Computed values

[r2SCAN with HSE06 band edges] SrSnO3 (strontium stannate) (space group Cmcm), N substitutional on O (N_O), Wyckoff position 8f (0, 0.37, 0.55) (remark: further charges may be stable): PL FWHM (300 K, hole capture, initial charge -1) = 0.58 eV
[DFT-r2SCAN] intermetallic Ti2In5 (space group P4/mbm), (100)-oriented surface, outermost layer half a plane of In, subsurface In and Ti: displacement of surface indium atoms away from the middle of the slab = 0.12 angstrom
[DFT-r2SCAN] La2MgO4 (lanthanum magnesium oxide) (space group Cmce), (010)-oriented surface, outermost layer O, subsurface La: specific surface energy = 1.15 J/m^2
[r2SCAN+U] AgFe2Mo3O12 (space group P-1), (100) surface, ending in O over O and Ag: depth of empty surface states below the conduction band minimum = 0.14 eV, half the trace of the surface stress tensor (tensile positive) = 0.2 N/m
[r2SCAN+rVV10 with HSE06 band edges] Ga3AlSb4 (gallium aluminum antimonide) (space group P-43m), Sb-on-Al antisite (Sb_Al): transition level ε(+/2+) measured from the VBM = 0.41 eV, transition level ε(+/2+) measured down from the CBM = 0.65 eV, transition level ε(0/+) measured from the VBM = 0.75 eV, transition level ε(0/+) measured down from the CBM = 0.31 eV
[DFT-r2SCAN] Co2Mn0.25Nb0.75Ga (space group Fm-3m), randomly mixed alloy: average Co–Mn nearest-neighbor distance = 2.53 angstrom, average Co–Nb nearest-neighbor distance = 2.54 angstrom
[r2SCAN+U] Sr3CaMn2O8 (strontium calcium manganese oxide) (space group P4mm), (110)-oriented surface, outermost layer half a plane of O, subsurface Sr3CaMn2O4: local magnetic moment of the topmost Mn atoms = 2.39 μ_B
[DFT-r2SCAN] alpha-Gd2NCl3, (100)-oriented surface, outermost layer Cl, subsurface Gd, from the bulk band edges: EA = 3.37 eV
[r2SCAN+rVV10] Bi2In2Te5 (space group P-3m1), (10-11) surface, ending in half a plane of Te over Te and Te: displacement of surface tellurium atoms away from the middle of the slab = 0.13 angstrom
[r2SCAN+rVV10] LaGdO2Br2 (space group P4mm): d_NN(Gd–O) = 2.29 angstrom, d_NN(La–O) = 2.37 angstrom, d_NN(La–Br) = 3.23 angstrom, d_NN(Gd–Br) = 3.24 angstrom
[DFT-r2SCAN] SrCaGe2 (strontium calcium germanide) (space group Pmc21), (010)-oriented surface, outermost layer CaGe, subsurface SrGe: half the trace of the surface stress tensor (tensile positive) = 0.1 N/m
[DFT-HSE06] NaTb(SO4)2·H2O (space group P3121), (10-10) surface, ending in O over 3 O, from the bulk band edges (remark: 4f levels left out): EA = 1.06 eV
[r2SCAN+U] CoSb2O6 (space group P42/mnm): E_f = -1.64 eV per atom
[r2SCAN with HSE06 band edges] BaZn2(AsO4)2 (space group P21/c), Ba vacancy (V_Ba): zero-phonon line for electron capture in charge state -1 = 3.07 eV, relaxation energy for electron capture in charge state -1 = 1.16 eV, average phonon energy for electron capture in charge state -1 = 62 meV, lower-bound estimate of the Huang–Rhys parameter S for electron trapping in charge state -1 = 18.7, classical barrier height E_b for radiationless electron capture at defect charge -1 = 0.78 eV, PL band maximum ħω_max for radiative capture of a CBM electron in charge state -1 = 1.91 eV
[DFT-r2SCAN] Na2Zn(OH)4 (sodium tetrahydroxozincate) (space group P21/c), (010)-oriented surface, outermost layer H, subsurface Na, H (out of OH2), O, OH (out of OH2) and OH: depth of empty surface states below the conduction band minimum = 0.14 eV, half the trace of the surface stress tensor (tensile positive) = 0.4 N/m
[DFT-r2SCAN] CuPt2S4 (copper platinum sulfide) (space group P2/m): convex hull distance ΔE_hull = 0.0 meV per atom, cohesive energy = 4.31 eV per atom, mass per unit volume = 7.71 g/cm3, formation energy with SOC = -0.439 eV per atom
[DFT-r2SCAN] Sr2Mn3As2O2 (space group I4/mmm), (001)-oriented surface, outermost layer Sr, subsurface MnO2: work function φ = 2.81 eV
[r2SCAN with HSE06 band edges] Al11O15N (space group P1), Al vacancy, site 1a at 0.27 0.75 0.74, in the growth that favours it most: E_form (E_F at midgap) = 4.98 eV
[DFT-r2SCAN] Sc8Te3 (scandium telluride) (space group C2/m), (001)-oriented surface, outermost layer Te, subsurface Sc and ScTe: work function φ = 3.80 eV
[r2SCAN+rVV10] MnAsTe4 (space group P2/m): volume = 27.7 A^3/atom
[DFT-HSE06] BaCoF4 (space group Cc), (110) surface, ending in F over Ba and F, from the bulk band edges: EA = 0.39 eV
[DFT-r2SCAN] Zr3Ge0.5As0.5 (space group P42/n), randomly mixed alloy: E_f = -0.72 eV per atom
[r2SCAN+U] Ni(VO)2(PO4)2 (space group P21/c), (010)-oriented surface, outermost layer O, subsurface V, from the bulk band edges: ionization energy = 7.95 eV
[r2SCAN+rVV10] intermetallic CsPd2Bi2 (space group C2/m), neutral Pd vacancy (V_Pd), Pd-rich conditions: formation energy without structural relaxation = 1.08 eV, variation of the total magnetic moment = 0.0 μ_B